Simulation summary

We ran a learned potential, which relaxed it where DFT didn't on trigonal Be1 Co1 H6 Na1 in P3m1, trigonal and found that its relaxed volume (MLIP only) is 9.80 Å^3/atom, its E_form (relaxed and evaluated with an ML potential) is -0.158 eV atom⁻¹ and its energy above the convex hull after relaxation with a machine-learned potential alone is 5 meV atom⁻¹.

We ran r2SCAN+rVV10 on tetragonal barium diselenide (BaSe₂) in I4/mcm, tetragonal and found that its hole effective mass in the heaviest direction is 2.59 m₀, its energy separation to the next band at the valence band maximum is 1.15 eV, its minimum energy separation to the next conduction band for states near the CBM is 0.62 eV, its smallest separation ΔE_min to the next band for near-edge hole states is 1.00 eV, its energy separation between the CBM and the opposite-spin conduction band edge is 0.00 eV and its energy separation between the VBM and the opposite-spin valence band edge is 0.00 eV.

When rhombohedral Bi3 K1 O6 in R3, rhombohedral is calculated with DD-RSH-CAM with spin-orbit coupling, the computed lowest direct band-to-band transition energy minus band gap in DD-RSH-CAM is 0.48 eV.

When orthorhombic H2 Li3 Pt3 in Cmmm, orthorhombic is calculated with GGA-PBEsol, the mean atomic volume is 10 Å^3/atom.

We ran HSE on hexagonal K1 Te2 Tl1 in P6̄m2, hexagonal and found that its computed band gap Eg is 0.7 eV.

When orthorhombic Bi1 Sb1 Th1 in Pnma, orthorhombic is calculated with r²SCAN, the calculated density is 9.98 g/cm3, the decomposition energy (negative if stable) is 26 meV atom⁻¹, the cohesion energy is 4.39 eV atom⁻¹ and the density of states at the Fermi level is 0.11 per eV per atom.

We ran r2SCAN, of the electrons alone, at long wavelengths on triclinic ordered Hf₀.₅Zr₀.₅O₂ in P1̄, triclinic and found that its n is 2.168 and its birefringence δ is 0.089.

We ran r²SCAN on cubic Mo1 Ni1 Zn1 in F4̄3m, cubic and found that its heat of formation is 0.2 eV atom⁻¹.

We ran r²SCAN on monoclinic O21 P6 Si1 Th2 in P2₁/m, monoclinic and found that its calculated density is 3.89 g/cm3, its decomposition energy (negative if stable) is 26 meV atom⁻¹ and its cohesion energy is 6.02 eV atom⁻¹.

When cubic caesium auride (CsAu) in Pm3̄m, cubic is calculated with r2SCAN+rVV10, the heat of formation is -0.3 eV atom⁻¹.

When orthorhombic BaBr2 in Pnma is calculated with r²SCAN, the magnetization M is 0.0 μ_B/atom.

When trigonal Au1 Pt1 Sn2 in P3̄m1, trigonal is calculated with r²SCAN, the heat of formation is -0.4 eV atom⁻¹.

We ran the Bethe-Salpeter equation (on r2SCAN's bands) on Na2TiBr6 in R-3 (gap: G0W0) and found that its Bethe-Salpeter binding energy Eb of the first singlet exciton is 1.150 eV and its singlet–triplet energy gap ΔEST is 168.6 meV.

We ran r²SCAN on NaAlSi in P4/nmm and found that its calculated density is 2.10 g/cm3, its cohesion energy is 3.26 eV atom⁻¹ and its density of states at the Fermi level is 0.126 per eV per atom.

When Li4Ni3Ti2O9 in C2/m is calculated with harmonic phonons (r2SCAN+U, with PBEsol+U's Born charges), the lowest optical phonon frequency at Γ from r2SCAN+U (negative if imaginary) is 142 cm^-1, the highest Γ-point phonon frequency without LO-TO splitting (r2SCAN+U) is 696 cm^-1, the minimum phonon frequency over cell-doubling q-points calculated with r2SCAN+U (negative values indicate imaginary modes) is 82 cm^-1, the imaginary soft-mode frequency from r2SCAN with a Hubbard U correction (most negative value, 0 if none) is 0 cm^-1, the upper limit of the r²SCAN+U phonon spectrum is 763 cm^-1 and the average vibrational frequency from r2SCAN with a Hubbard U correction is 370 cm^-1.

We ran r²SCAN on monoclinic Co9 Na3 O18 Y2 in C2/m, monoclinic and found that its heat of formation is -1.8 eV atom⁻¹.

When triclinic barium cadmium diphosphate (BaCdP₂O₇) in P1̄, triclinic is calculated with G0W0 from r2SCAN (with r2SCAN's spin-orbit coupling added), the computed spin-orbit-corrected G0W0 minimum direct gap is 7.11 eV and the computed Eg,dir − Eg (G0W0+SOC) is 0.14 eV.

We ran r2SCAN+rVV10 on cubic Br6 Cs2 Ge1 Pb1 in Fm3̄m, cubic and found that its electron effective mass for density of states calculations is 0.80 m₀, its lightest principal electron mass is 0.24 m₀, its m*e along the heaviest axis is 0.24 m₀, its energy separation to the next conduction band at the CBM is 0.00 eV, its hole DOS mass is 0.11 m₀ and its smallest principal effective mass of holes is 0.12 m₀.

When hexagonal Al1 N2 Nb1 in P6₃/mmc, hexagonal is calculated with HSE, the computed Eg^dir is 1.99 eV.

When tetragonal B2 C1 Nd1 Pt2 in I4/mmm, tetragonal is calculated with r2SCAN+rVV10 (remark: 4f moments left out), the magnetization M is 0.0 μ_B/atom.

We ran a constant relaxation time in r2SCAN with spin-orbit coupling on orthorhombic copper zinc tin selenide (Cu₂ZnSnSe₄) in Pmm2, orthorhombic (temperature: 600) and found that its undoped Seebeck coefficient at 600 K is -53 uV/K.

We ran PET-MAD, harmonic (on a structure that the potential relaxed and DFT didn't) on KBa3Bi2H in Immm (element: Ba) and found that its lowest Γ-point optical phonon frequency from a machine-learned potential (negative if imaginary) is -77 cm^-1, its highest Γ-point phonon frequency without LO-TO splitting (machine-learning potential) is 836 cm^-1, its MLIP-predicted frequency of the softest cell-doubling mode (negative for an unstable mode) is -58 cm^-1, its imaginary soft-mode frequency from an ML potential (most negative value, 0 if none) is -77 cm^-1 and its MLIP maximum phonon frequency is 957 cm^-1.

When monoclinic Li2 Na1 Nb1 Se4 in C2, monoclinic is calculated with DD-r2SCANH with spin-orbit coupling, the computed band gap Eg is 2.3 eV.

When rhombohedral K1 Ni1 Se2 in R3̄m, rhombohedral is calculated with r²SCAN, the mean atomic volume is 22 Å^3/atom.

We ran BEEF-vdW on orthorhombic As3 Ca3 In1 in Pnma, orthorhombic and found that its mean atomic volume is 27 Å^3/atom.

When monoclinic ordered Na₁.₅Li₀.₅TiO₃ in C2/m, monoclinic is calculated with HSE06, of the electrons alone, at long wavelengths, the birefringence δ is 0.290 and the n is 1.925.

We ran r²SCAN on tetragonal Ba1 In2 Te4 in I422, tetragonal and found that its magnetization M is 0.0 μ_B/atom.

When rhombohedral Al5 H1 Li2 in R3̄m, rhombohedral is calculated with GGA-PBEsol, the ρph(300 K) along the most conductive axis is 6.23 micro-ohm cm, the maximum-to-minimum directional resistivity ratio is 7.86, the phonon-limited electrical resistivity at 77 K from the Ziman formula is 0.88 micro-ohm cm, the temperature coefficient of resistivity (TCR) due to electron-phonon scattering at room temperature is 0.402 % per K, the τ_Drude(300 K) is 12.3 fs and the plasma frequency (PBEsol) is 6.74 eV.

We ran GGA-PBE on hexagonal Ir1 Sb2 Sc6 in P6̄2m, hexagonal and found that its mean atomic volume is 22 Å^3/atom.

We ran GGA-PBE on monoclinic B1 Ir1 Lu1 Ni1 in C2, monoclinic and found that its mean atomic volume is 14 Å^3/atom.

When monoclinic Nb3 S6 Y1 in Cm, monoclinic is calculated with HSE, the computed band gap Eg is 0.9 eV.

We ran PBEsol with independent particles and HSE06's gap, where absorption reaches 1 per μm on monoclinic Ag1 Ca1 Lu1 S3 in C2/m, monoclinic (gap: HSE06, wavelength: 589, thickness: 500) (remark: by direct transitions alone, 0.81 eV above the indirect gap) and found that its absorption onset (α = 1 μm⁻¹) is 2.34 eV.